DFT (PBEsol) predicts that RhAlCu2 (#25) (biaxially strained by -3% in the (001) plane, cell otherwise fixed) has a calculated E_gap of 0.00 eV.
DFT (PBEsol) predicts that Au3In2 (#164) (ε_biax = +1.6% in the (10-10) plane) has a V/N of 20.8 A^3/atom.
WC gives RuFeIr4 (#47) an electronic DOS in a window of about ±0.2 eV centered on the Fermi energy of 1.021 states/eV per atom, a spin polarisation in the vicinity of the Fermi level of -1.84 % and a max. atomic spin moment ms of 2.146 μB.
PET-OMat-S (machine-learned potential) predicts that Ta3P4 (#71) has a bulk elastic modulus of 173 GPa.